Simulation summary

gas-phase abstraction Ru(EtCp)(dmpd) + CH3 → Ru(cyclo[C(CHCH3)CHCHCHCH])(dmpd) + CH4, dmpd: 2,4-dimethylpentadienyl / PBE0-D3(BJ)//ωB97X-D3(BJ) (remark: the same calculation in ωB97M-V missed its lab check on activation energies) / doublet TS enthalpy relative to isolated reactants (T = 298 K): 23.4 kJ/mol
gas-phase reaction La(NiPr2)3 → LaH(NiPr2)2 + iPrN=CMe2 / r2SCAN-D4//PBE0-D3(BJ) (remark: not checked against measurements; the saddle lies below the separated products) / single-step enthalpy barrier at 298 K: 86.6 kJ/mol
gas-phase reaction MoF6 + cyclo[NHSiH2NHSiH2] → Mo(NHSiH2NHSiH2F)F5, second reactant: a molecular model of a silazane ring of two Si; surface modeled: silicon nitride / PBE0-D3(BJ)//ωB97X-D3(BJ) (remark: not checked against measurements; a structure keeps a stray imaginary mode) / H(TS) − H(separated reactants) at 298 K on the singlet (S = 0) surface: -15.2 kJ/mol
gas-phase reaction Bi(NEtMe)3 + NH3 → Bi(NH2)(NEtMe)2 + HNEtMe / ωB97M-V//PBE0-D3(BJ) (remark: not checked against measurements; the barrier from the reactants' complex may be much higher) / one-step activation enthalpy at 298 K relative to the separated reactants: 59.7 kJ/mol / Δ‡G (one step, 298 K, 1 bar, from separated reactants): 106 kJ/mol / Δ‡G (one step, 500 K, 1 bar, from separated reactants): 138 kJ/mol / Δ‡G (one step, 700 K, 1 bar, from separated reactants): 168 kJ/mol
oxo-transfer reaction RhCl(CO) + N$_{2}$O → RhOCl(CO) + N$_{2}$ in the gas phase / ωB97M-V//ωB97X-D3(BJ) (remark: this method missed its lab check on activation energies) / ΔH‡(298 K) relative to separated reactants on the triplet surface: 91.4 kJ/mol
gas-phase reaction AlH(CH3)2 → AlH(CH2) + CH4 / RPBE//PBE0-D3(BJ) (remark: the same calculation in ωB97M-V missed its lab check on main-group barriers) / single-step activation enthalpy at 298 K: 292.2 kJ/mol
the gas-phase protolysis MoH2Cp2 + HI → MoHCp2I + H2 / PBE0-D3(BJ)//ωB97X-D3(BJ) (remark: the same calculation in ωB97M-V missed its lab check on activation energies) / H(TS) − H(separated reactants) at 298 K on the singlet (S = 0) surface: 65.5 kJ/mol
gas-phase reaction CH3CH2CH2N(CH3)CH3 → HN(CH3)2 + CH3CHCH2 / CCSD(T)//PBE0-D3(BJ) (remark: the same calculation in ωB97M-V missed its lab check on main-group barriers) / single-step activation enthalpy at 298 K: 281.1 kJ/mol